First-principles data

When the reaction [C4H9S]* + Ru(C6H6)(chd) → [C4H9S]Ru(C6H6)* + chd (Ru(C6H6)(chd) = (benzene)(1,3-cyclohexadiene)ruthenium) at a full inhibitor layer of butanethiol (bound by BuSH → C4H9S* + ½ H2; 5.7 per nm²), less one molecule per cell, on clean (0001) facet of Ru (at a gas pressure of 10 Pa, in a 1.57 nm² simulation cell) is calculated with transition-state theory on r²SCAN+rVV10 (remark: not checked against measurements; from a constrained structure, not a true saddle; with estimated vibrations), the log10 of the prefactor of the reaction from the adsorbed state in s⁻¹ at 250 °C is 12.9 and the decadic logarithm of the rate coefficient in s⁻¹ for reaction out of the adsorbed state at 250 °C is -23.7.

We ran transition-state theory on r²SCAN+rVV10 on the reaction Ru(PhEt)(Et-chd) → Ru(PhEt)* + Et-chd* (Ru(PhEt)(Et-chd) = (1-ethyl-1,4-cyclohexadiene)(ethylbenzene)ruthenium) on clean (110) facet of W (at a gas pressure of 10 Pa, in a 1.13 nm² simulation cell) (remark: this method missed its lab check on sticking probabilities; crowded by its periodic images; from a constrained structure, not a true saddle; the adsorbed molecule has a nearly broken bond; with estimated vibrations) and found that its log10 of the prefactor of the reaction from the adsorbed state in s⁻¹ at 250 °C is 13.9 and its decadic logarithm of the rate coefficient in s⁻¹ for reaction out of the adsorbed state at 250 °C is 5.9.

When the reaction O-H* + HfCl4 → O-HfCl3* + HCl at a full inhibitor layer of methanesulfonic acid (bound by MeSO3H + OH* → CH3SO3* + H2O; 3.4 per nm²) on amorphous SiO2 with 4.1 OH per nm² (1.45 nm² cell, gas at 10 Pa) is calculated with transition-state theory on r²SCAN+rVV10 (remark: not checked against measurements; one patch of a glass that a learned potential made; the slab has a lower form; with estimated vibrations), the log10 of the prefactor of the reaction from the adsorbed state in s⁻¹ at 250 °C is 13.8 and the decadic logarithm of the rate coefficient in s⁻¹ for reaction out of the adsorbed state at 250 °C is -2.4.

When the reaction [C6H5S]* + HfCp(NMe2)3 → NMe2* + [C6H5S]Hf(C5H5)(NMe2)2 (HfCp(NMe2)3 = (cyclopentadienyl)tris(dimethylamido)hafnium) at a full inhibitor layer of benzenethiol (bound by PhSH + NH2* → C6H5S* + NH3; 3.4 per nm²), less one molecule per cell, on NH2/NH-terminated amorphous Si3N4 (4.3 NH2/nm², 4.3 NH/nm²) (at a gas pressure of 10 Pa, in a 1.16 nm² simulation cell) is calculated with transition-state theory on r²SCAN+rVV10 (remark: not checked against measurements; from a constrained structure, not a true saddle; its edge-sharing tetrahedra may be unusually reactive; one patch of a glass that a learned potential made; the slab has a lower form; with estimated vibrations), the log10 of the prefactor of the reaction from the adsorbed state in s⁻¹ at 250 °C is 9.9 and the decadic logarithm of the rate coefficient in s⁻¹ for reaction out of the adsorbed state at 250 °C is -29.8.